crystal & symmetry & theory & result \\
\hline
Th3P4-type La$_{3}$Te$_{4}$ & - & r2SCAN+rVV10 & C11 97.6 GPa; C12 37.0 GPa; C44 22.2 GPa \\
triclinic Ag$_{3}$Hf$_{2}$F$_{14}$ & P$\bar{1}$, no. 2 & DFT-r2SCAN & C44 33.6 GPa; C55 30.8 GPa; C66 55.0 GPa; C14 11.9 GPa; C15 2.6 GPa; C16 -2.5 GPa \\
cubic TiV$_{3}$N$_{4}$ & Pm$\bar{3}$m, no. 221 & DFT-r2SCAN & C11 524 GPa; C12 160 GPa; C44 146 GPa \\
tetragonal Sr$_{5}$O$_{4}$ & I4/m, no. 87 & DFT-r2SCAN & C11 120 GPa; C12 36.6 GPa; C13 42.9 GPa; C33 125 GPa; C44 48.9 GPa; C66 44.7 GPa \\
triclinic Li$_{7}$Nb$_{8}$O$_{24}$ & P1, no. 1 & DFT-r2SCAN & C24 7.3 GPa; C25 -3.1 GPa; C26 -8.9 GPa; C34 1.5 GPa; C35 -2.8 GPa; C36 -9.7 GPa \\
monoclinic XeF$_{4}$ (xenon tetrafluoride) & P2$_{1}$/c, no. 14 & r2SCAN+rVV10 & C46 0.6 GPa \\
CrB3 & R-3m & DFT-r2SCAN & C11 607 GPa; C12 112 GPa; C13 78.8 GPa; C33 225 GPa; C44 219 GPa; C14 16.1 GPa \\
monoclinic Ca$_{3}$Mg$_{2}$Pd$_{4}$ & C2/m, no. 12 & DFT-r2SCAN & C11 72.6 GPa; C12 38.7 GPa; C13 41.2 GPa; C22 96.5 GPa; C23 47.7 GPa; C33 94.7 GPa \\